Computed values

Crystal, Symmetry, System, Method, Remark, Specific surface energy [J m⁻²]
BaSe2S, Cmm2, (131) surface, r2SCAN+rVV10, -, 0.57
divanadium phosphide(112) surface, Pnma, -, DFT-r2SCAN, -, 1.99
In2Pd4Co2Hf2Sc3Sb3(118) surface, I-4m2, -, r2SCAN+rVV10, -, 1.66
TiCaSrO4(210) surface, P4/nmm, -, r2SCAN+rVV10, -, 1.27
Sn5In3Li3(10-14) surface, R3m, -, r2SCAN+rVV10, -, 0.65
Mn4ZrSi2(201) surface, P42/mnm, -, DFT-r2SCAN, -, 1.96
Fe3MnV4(321) surface, Im-3m, -, DFT-r2SCAN, -, 2.62
GaMn2Li2Te5(100) surface, P21, -, DFT-r2SCAN, -, 0.32
Rb3Li(O2)4, I4/mmm, (211) surface, DFT-r2SCAN, -, 0.23
Ca2Al2O5, Ima2, (110) surface, DFT-r2SCAN, -, 1.53
Mn6Si2B, P-62m, (21-30) surface, DFT-r2SCAN, -, 2.07
PbGeO4(010) surface, P2/c, -, DFT-r2SCAN, -, 0.92
MnRu2Al3, P-3m1, (01-12) surface, DFT-r2SCAN, -, 2.14
tellurium(IV) oxide(211) surface, I-42d, -, r2SCAN+D4, -, 0.44
CuAl2-type iron hemiboride(112) surface, -, -, DFT-r2SCAN, -, 2.63
diarsenic triselenide(201) surface, C2/m, -, r2SCAN+D4, -, 0.20
AlFe16Ti4Si11(101) surface, I4/mmm, non-spin-polarized, DFT-r2SCAN, -, 3.11
Cd8O7Te, Fm-3m, (100) surface, DFT-r2SCAN, perhaps lowered by a distortion, 0.33
Ru2Fe3Nb2Ti3Sb5(010) surface, Imm2, -, DFT-PBEsol, -, 1.79
zeta-Ta4C3(10-14) surface, R-3m, -, DFT-r2SCAN, -, 2.74
RuCrP(001) surface, Pnma, -, DFT-r2SCAN, -, 2.04
Cr2Te2S(100) surface, Pbcn, -, r2SCAN+rVV10, -, 0.66
Ra4NaB3N6(100) surface, Im-3m, -, DFT-r2SCAN, -, 0.68
Zr2Nb6Mn9Be2, P-6m2, (10-13) surface, DFT-r2SCAN, -, 2.29